low quartz (silica), P at the Si position, charge 0, spin 1/2, about C2 symmetry, nucleus: O with 1 P at 1.59 Å and 1 Si at 1.63 Å, 1.59 Å from the atom with the most spin, mean of 2 alike | PBEsol on HSE06 geometries (remark: this charge is never the stable one) | ¹⁷O Fermi contact term -24.4 MHz | ¹⁷O anisotropic hfi parameter (A∥ − a)/2 -4.47 MHz | e²qQ/h for ¹⁷O -7.35 MHz | spin density integrated over the atom's Voronoi cell 0.029 electrons
monoclinic hafnium oxide (space group #14), In at the Hf position, charge +1, spin 1, about C1 symmetry, nucleus: O with 3 Hf at 2.10 to 2.15 Å and 1 O at 2.32 Å, 5.04 Å from the atom with the most spin | DFT-HSE06 (remark: a lower, rearranged state exists) | ¹⁷O Fermi contact term -24.9 MHz | ¹⁷O anisotropic hfi parameter (A∥ − a)/2 -26.9 MHz | e²qQ/h for ¹⁷O -5.10 MHz | η 0.28 | spin density integrated over the atom's Voronoi cell 0.329 electrons | PAW-sphere s spin population of the atom 0.008 electrons